Fe5 Ga1 Sn2 (space group Cmmm, orthorhombic)
functional: PBEsol
a-axis length: 6.439 Å
cell parameter along the b axis: 8.081 Å
length of lattice vector c: 4.151 Å
crystal density: 9.015 g cm⁻³
mean nearest-neighbour (NN) spacing: 2.531 Å
average distance from Ga to its 12 nearest neighbors: 2.708 Å

Ga1 Hf1 Mg1 Rh1 (space group F-43m, cubic)
functional: r²SCAN
a-axis length: 6.441 Å

Cr1 Ni1 O4 Zn1 (space group Imma, orthorhombic)
functional: r²SCAN
a-axis length: 5.789 Å
cell parameter along the b axis: 5.835 Å
length of lattice vector c: 8.336 Å

alpha-cristobalite GeO2 (space group P41212), Ti substituting for Ge, 1 in 8
functional: r²SCAN
a-axis length: 5.073 Å
length of lattice vector c: 7.150 Å
avg. dopant–NN distance (4 neighbors): 1.812 Å
volumetric strain based on volume per atom: 3.530 %